crystal & case & method & remark & zinc 2p core-level binding energy minus its mean value in the film without defects [eV] \\
\hline
non-crystalline In–Ga–Zn oxide with [In]:[Ga]:[Zn] = 1:3:6 & Zn atom (neighbours O at 1.87, 1.96 and 1.98 Å; H at 1.77 Å; nearest metal Zn at 2.91 Å; 1.72 Å from the defect) at an O vacancy holding one H (charge +1; as H on metal; the missing O was bonded to 1 Ga and 3 Zn; nearest metals Zn at 1.7 Å, Zn at 1.9 Å, Zn at 2.2 Å, Ga at 2.9 Å and Zn at 2.9 Å) & LAK ΔSCF on r2SCAN geometries & not checked against measurements; a learned potential made the glass; without the cell's charged background, about 0.2 eV higher per unit of positive charge & 0.10 \\